First-principles data

rev-vdW-DF2 gives solid Ti(iPr-amd)(C5Me5)(Et) (molecular crystal, space group P21/c, Z = 8 in the primitive cell) (remark: this method missed its lab check on differences between like compounds; this functional's sublimation energies depend on the pseudopotentials) a ΔE_sub (static, no vibrations) of 124.8 kJ mol⁻¹, a heat of sublimation at 298 K (approximated as static energy − 2RT) of 119.9 kJ mol⁻¹, an intermolecular cohesive energy (molecules fixed in their crystal conformation) of 129.2 kJ mol⁻¹ and a molecular relaxation energy (gas-phase minimum minus isolated molecule at its crystal geometry) of -4.4 kJ mol⁻¹.